Calculated properties

Q: What does HSE06 hybrid DFT give for Ce4CuPt3In2 (space group Amm2) (remark: doubtful: it includes the strain energy of another functional's geometry)?
A: The enthalpy of mixing ΔH_mix from the P4/mbm end members Ce2Pt2In and Ce2Cu2In is -18.24 meV per atom.